## 2H-WSe₂, Moᵢ center
HSE06 results
nearest-neighbour Mo–Se distance, charge state +3: 2.56 Å
nearest-neighbour Mo–Se distance, charge state +2: 2.58 Å
nearest-neighbour Mo–Se distance, charge state +1: 2.63 Å
nearest-neighbour Mo–Se distance, charge state 0: 2.42 Å
nearest-neighbour Mo–Se distance, charge state -1: 2.37 Å

## ordered Mg₀.₁₂₅Zn₀.₈₇₅Se in F4̄3m, Mo(Mg) center, an ordered alloy
HSE06 results
nearest-neighbour Mo–Se distance, charge state +2: 2.43 Å
off-center displacement of Mo (charge state +2): 0.03 Å
nearest-neighbour Mo–Se distance, charge state +1: 2.48 Å
off-center displacement of Mo (charge state +1): 0.15 Å